the reaction Ti(cyclo[CCHCHCHCHCH])(C6H6)* → Ti(C6H6)* + cyclo[CCHCHCHCHCH]* on Si-terminated TiSi(210) (axes b < c < a) was studied in harmonic transition-state theory on rev-vdW-DF2 (remark: this method missed its lab check on barriers; an adsorbate's ring lies on the surface, and has nearly left its metal; the saddle has no imaginary mode on a rigid slab), where its 200 °C forward rate constant, log10(k/s⁻¹) equals 8.5, its 300 °C forward rate constant, log10(k/s⁻¹) equals 9.2 and its 400 °C forward rate constant, log10(k/s⁻¹) equals 9.6.
Within HISS, oxygen vacancy with incorporated hydrogen near the interface between amorphous HfO2 and the amorphous SiO2 beneath it (1.5 Å deep in a-SiO2, measured from interface 1) (remark: one site in one model; the passivant doesn't stay bonded at the defect; its depth differs with its charge; not checked against measurements) is found to have a dissociation energy for release of a free H atom, EF = E_VBM of a-HfO2 of 5.19 eV.
Within PBEsol on HSE06 geometries, phosphorus on the silicon site neighboring boron on the carbon site in 3C-SiC (3C polytype, charge +1, spin 1/2, about Cs symmetry, nucleus: Si with 3 C at 1.87 to 1.90 Å and 1 B at 2.01 Å, 2.01 Å from the atom with the most spin, mean of 2 alike) (remark: probably depends on the cell's size; the isotropic part lacks core polarization) is found to have an A_iso(²⁹Si) of -8.38 MHz and a ²⁹Si anisotropic hyperfine parameter b (with A∥ = a + 2b) of -9.43 MHz.
Within r2SCAN ΔSCF, a Ti atom (bonded to 3 O at 2.04 to 2.20 Å and 3 N at 2.07 to 2.14 Å; bonded to the added O; in the electrode's outer plane that the polarization points away from) at interstitial O (1.5 Å into the orthorhombic Hf0.5Zr0.5O2 from the electrode's outer plane that the polarization points away from) in a stack of orthorhombic Hf0.5Zr0.5O2 between TiN(111) electrodes with 5.6 more O per nm² (remark: atoms' shifts narrowly missed their lab check; one small model of the interface; the oxide has a head-to-head domain wall; includes a wider rearrangement of the stack; atoms move off their sites) is found to have a Ti 2p3/2 BE (vs. EF, calibrated to one measured line) of 455.22 eV and a shift in the titanium 2p binding energy from its average in the interior of the electrode in the structure without the defect of 0.07 eV.
The reaction OH(surface) + 1/2 F2(g) → F(surface) + 1/2 O2(g) + 1/2 H2(g) on hydroxylated MgO(111) surface (13.1 bridging OH per nm²) after substitution of 3.3 OH per nm² with F (periodic surface cell, 0.92 nm² in area) was studied in r2SCAN+rVV10 (remark: not checked against measurements), where its mean energy change of the reaction on going from zero to this coverage equals -1.23 eV.
Within r2SCAN with HSE06 band edges, titanium in an interstitial position in InAlP2 [P-4m2] (each chemical potential set to the energy per atom of the pure element) (remark: a lower state may be missing; not checked against measurements) is found to have a midgap formation energy of 1.49 eV and a stable charge state q at midgap EF of 1 e.
Within rev-vdW-DF2, the band of the symmetric Si-O stretch of O bonded to C and Si (the higher in wavenumber of 2 such; one mode per cell) at the reacting site after the step Si-H* + SiPh(OMe)3 → Si-SiPh(OMe)2* + MeOH on Si(100)-(2×1), with one H on each dimer atom (1.2 nm² cell) (remark: the product may have lower forms) is found to have a mean internuclear distance r of the bonds taking part in the stretch of 1.658 Å.
An O atom (bonded to 2 In and 2 Zn; 3.05 Å from the defect) at an O vacancy holding one H (charge +1; as H on metal; the missing O was bonded to 4 In; nearest metals In at 2.1 Å, In at 2.2 Å, In at 2.4 Å, In at 2.7 Å and Zn at 3.0 Å) in amorphous indium gallium zinc oxide with an atomic ratio of In:Ga:Zn = 2:1:3 was studied in HSE06 on r2SCAN geometries (remark: such values missed their lab check; a learned potential made the glass; the sign means little, as η is near 1), where its ¹⁷O quadrupolar coupling constant C_Q equals 2.71 MHz.
Within DFT-r2SCAN, P on Si's site near the interface of Si4O5N2 on Si(001) (1.6 Å into the amorphous Si4O5N2 from interface 2, at a site bonded to 1 N + 3 O, Fermi level at the VBM of Si, against black P and Si) (remark: one site in one model; not checked against measurements) is found to have a formation energy of the defect with charge q = +1 of 2.66 eV.
gaseous GaFBr2 (name: dibromofluorogallium) was studied in binary-encounter-Bethe (BEB) theory on G0W0 levels//ωB97X-D3(BJ) (remark: not checked against measurements), where its total ionization cross section at an incident electron energy of 12 eV equals 0.145 Å², its total ionization cross section at an incident electron energy of 15 eV equals 1.69 Å², its total ionization cross section at an incident electron energy of 20 eV equals 4.43 Å², its total ionization cross section at an incident electron energy of 30 eV equals 7.92 Å², its total ionization cross section at an incident electron energy of 50 eV equals 10.7 Å² and its total ionization cross section at an incident electron energy of 70 eV equals 11.3 Å².
An F atom (bonded to Al of the surface) of reacted BF3 (split into BF2 (on Al and N) and F (on Al)) on bare AlN(10-10) (coverage 1.08 per nm²) was studied in PBEsol ΔSCF on r2SCAN+rVV10 geometries (remark: not checked against measurements; other products may be lower), where its F 1s binding energy shift relative to F bonded to B in gas-phase BF3 equals -5.52 eV.
Within harmonic transition-state theory on rev-vdW-DF2, RuCl2(CO)3* dissociation into RuCl2(CO)2* and CO* on Ru(0001) with 3.9 preadsorbed C2H5 per nm² (slab area 1.02 × 10⁻¹⁴ cm² per cell) (remark: this method missed its lab check on clean surfaces' barriers; may be too fast, as any rise to the separated fragments isn't counted) is found to have a 200 °C forward rate constant, log10(k/s⁻¹) of 7.8, a 300 °C forward rate constant, log10(k/s⁻¹) of 8.7, a 400 °C forward rate constant, log10(k/s⁻¹) of 9.3 and a decadic logarithm of the reactive sticking coefficient at 300 °C in the absence of blocking by the layer of 0.0.
layered hexagonal Al0.75Sc0.25N with Si donors on 6.25% of the cation sublattice and compensating metal-site vacancies on 2.08% of it, flat layers imposed (wz (0001) in-plane lattice, ε∥ = 0%, 1 SQS, Al32Sc12Si3N48) was studied in r2SCAN+rVV10, where its effective coordination number of aluminum equals 3.5, its average length of bonds to Al equals 1.850 Å, its effective coordination number of scandium equals 4.3, its average length of bonds to Sc equals 2.038 Å, its effective coordination number of silicon equals 3.3 and its average length of bonds to Si equals 1.703 Å.
A Zn atom (bonded to 4 O; to 5 O without the defect; 3.68 Å from the defect) at an O vacancy (charge +2; the missing O was bonded to 3 In and 1 Zn; nearest metals Zn at 2.1 Å, In at 2.4 Å, In at 2.5 Å, In at 3.0 Å and Zn at 3.7 Å) in amorphous oxide of In and Zn in the atomic ratio 2:1 was studied in HSE06 on r2SCAN geometries (remark: such values missed their lab check; a learned potential made the glass; includes a lasting rearrangement of the glass), where its electric quadrupole interaction constant C_Q(⁶⁷Zn) equals -14.4 MHz.
Within LAK on r2SCAN geometries, an In atom (bonded to 5 O; 3.33 Å from the defect) at interstitial H (charge -1; as H on metal; nearest metals In at 2.0 Å, In at 2.1 Å, In at 2.4 Å, In at 2.8 Å and In at 3.3 Å) in amorphous In2O3 (remark: such values missed their lab check, which had only other elements; a learned potential made the glass; usually not the lowest form at this charge) is found to have a ¹¹⁵In quadrupolar coupling constant C_Q of 210 MHz.
An O atom (bonded to 2 In and 1 Ga; to 1 In, 1 Ga and 1 Zn without the defect; 2.75 Å from the defect) at an O vacancy (charge +2; the missing O was bonded to 1 In and 2 Zn; nearest metals Zn at 2.0 Å, In at 2.0 Å, Zn at 2.1 Å, Ga at 3.5 Å and In at 3.7 Å) in amorphous In-Ga-Zn oxide (In:Ga:Zn = 1:2:1) was studied in HSE06 on r2SCAN geometries (remark: such values missed their lab check; a learned potential made the glass; includes a lasting rearrangement of the glass), where its ¹⁷O quadrupolar coupling constant C_Q equals 4.73 MHz.